SevenNet-0 (machine-learned potential) gives PdAuAgIn (I-4m2) a lowest zone-center optical phonon frequency (negative if imaginary) of 68.64 cm⁻¹.
PBEsol predicts that CsMgH2F (P4/mmm) has a lowest zone-center optical phonon frequency (negative if imaginary) of 159.8 cm⁻¹, an average high-frequency dielectric constant of 3.559, a directionally averaged long-wavelength refractive index of 1.887 and a linear birefringence (e-ray index minus o-ray index) of -0.079.
r²SCAN predicts that NbPd2 (Immm) (under an applied pressure of 2 GPa) has a lowest zone-center optical phonon frequency (negative if imaginary) of 136.0 cm⁻¹.
HSE06 predicts that hexagonal MoP has a lowest zone-center optical phonon frequency (negative if imaginary) of 419.9 cm⁻¹.
rVV10 predicts that SbN9 (R-3) (at 4 GPa) has a lowest zone-center optical phonon frequency (negative if imaginary) of 74.78 cm⁻¹.
PBEsol predicts that ScYAl2N4 (P2/m) has a lowest zone-center optical phonon frequency (negative if imaginary) of 123.5 cm⁻¹.
r²SCAN predicts that Y4S (R-3m) has a lowest zone-center optical phonon frequency (negative if imaginary) of 46.13 cm⁻¹.
r2SCAN+D3(BJ)-ATM predicts that Sr3PBr3 (Pm-3m) has a lowest zone-center optical phonon frequency (negative if imaginary) of 31.20 cm⁻¹, an average high-frequency dielectric constant of 4.197, a directionally averaged long-wavelength refractive index of 2.049 and a linear birefringence (e-ray index minus o-ray index) of 0.000.
PBEsol gives BaLaRu2Ge2 (P4mm) a lowest zone-center optical phonon frequency (negative if imaginary) of 80.04 cm⁻¹, an e-ph resistivity at room temperature (I ∥ ab) of 87.41 μΩ·cm, a phonon-induced electrical resistivity in the c direction at room temperature of 57.85 μΩ·cm, an e-ph coupling constant of 0.366 and an electronic MFP λ_e (T = 300 K) of 3.253 nm.
rVV10 predicts that VPtS3Te (P3m1) (in the SnPtS3Te lattice) has a lowest zone-center optical phonon frequency (negative if imaginary) of 15.19 cm⁻¹.
PBEsol predicts that Sb2SeSTe (Cc) has a lowest zone-center optical phonon frequency (negative if imaginary) of 44.81 cm⁻¹.
HSE06+D3 predicts that VF5 (P4/n) (remark: doubtful: two programs disagree under rVV10) has a lowest zone-center optical phonon frequency (negative if imaginary) of 10.80 cm⁻¹.